Calculations on ZrTa$_{2}$ [I4/mmm, no. 139] (+3% uniaxial strain along [001]) with EAM (force field) (remark: without LO-TO splitting) yield a maximum zone-center phonon frequency (no LO-TO splitting) of 178 1/cm.
With r2SCAN, we obtain for YSc$_{2}$N$_{3}$ [Immm, no. 71] (at 4 GPa) (remark: without LO-TO splitting) a maximum zone-center phonon frequency (no LO-TO splitting) of 569 1/cm.
Calculations on hcp Al with PBE (remark: without LO-TO splitting) yield a maximum zone-center phonon frequency (no LO-TO splitting) of 303 1/cm.
Calculations on ZrSi$_{5}$C$_{4}$Ge$_{2}$ [P3m1, no. 156] with SevenNet-0 (machine-learned potential) (remark: without LO-TO splitting) yield a maximum zone-center phonon frequency (no LO-TO splitting) of 814 1/cm.